First-principles data

- monoclinic Li2Ni3O6 (space group No. 12): r²SCANh computed direct band gap 0.48 eV, D_calc 4.83 g/cm^3
- tetragonal RbLaSe4 (space group No. 125): GGA-PBE E_form -1.22 eV/atom